AlZr5HfAs2 [#38] by PET-OMat-S (machine-learned potential) => shear modulus (Hill average) 51.34 GPa, Young's modulus (Hill average) 134.1 GPa, highest zone-centre vibration of the computed cell 416.4 cm⁻¹, energy of mixing from Zr6AlAs2 and Hf6AlAs2 in the P-62m structure 15.31 meV/atom, Poisson's ratio (Hill average) 0.306, longitudinal speed of sound in a polycrystal 4.995 km/s